| Formula | Space group | System | Theory | Result |
|---|---|---|---|---|
| PbHf3Se8 | Cmmm | +1.5% uniaxial strain along [010], other dimensions held | DFT-PBEsol | average distance from each atom to its closest neighbor 2.624 Å; shortest Hf–neighbor distance in the first coordination shell 2.566 Å; first-shell Hf bond distance (max.) 2.771 Å |
| W<sub>4</sub>Se<sub>5</sub>Te<sub>3</sub> | Cm | +3.6% shear strain between [100] and [010] | PBE+D3(BJ) | average distance from each atom to its closest neighbor 2.582 Å; shortest Se–neighbor distance in the first coordination shell 2.530 Å; first-shell Se bond distance (max.) 2.559 Å |